DFT results

monoclinic HfO2 [P21/c], Nb on Hf's site, charge 0, spin 1/2, about C1 symmetry, nucleus: Hf with 7 O at 2.03 to 2.26 Å, 3.28 Å from the atom with the most spin / PBEsol on HSE06 geometries (remark: hardly checked against measurements for such a metal; the isotropic part lacks core polarization) / isotropic component of the ¹⁷⁷Hf hyperfine tensor 7.48 MHz / ¹⁷⁷Hf dipolar HFC A_dip (A∥ = A_iso + 2A_dip) 0.32 MHz
HfZrO4 [Pc], Ag on Hf's site, polar orthorhombic phase, Hf and Zr in alternate (001) planes, charge 0, spin 1/2, about C1 symmetry, nucleus: Hf with 8 O at 2.04 to 2.69 Å, 2.69 Å from the atom with the most spin / PBEsol on HSE06 geometries (remark: hardly checked against measurements for such a metal; the isotropic part lacks core polarization) / isotropic component of the ¹⁷⁷Hf hyperfine tensor -5.92 MHz / ¹⁷⁷Hf dipolar HFC A_dip (A∥ = A_iso + 2A_dip) -0.20 MHz